DFT results

With DFT (r2SCAN), we obtain for MgTiO3 (space group C2/m) (+1% biaxial strain in the (001) plane) an electron effective mass of 5.07 electron masses.

With mBJ, we obtain for alpha-NaH2N (space group Fddd) (uniaxial strain ε = +1.5% along [001]) an electron effective mass of 0.63 electron masses.

Calculations on Li2SiO3 (lithium metasilicate) (space group Cmc21) ((100) biaxial strain, ε = -0.8%) with DFT (PBE) yield an electron effective mass of 0.57 electron masses.

Calculations on Ba2SrTi3O9 (space group Cmmm) with DFT (r2SCAN) yield an electron effective mass of 0.63 electron masses.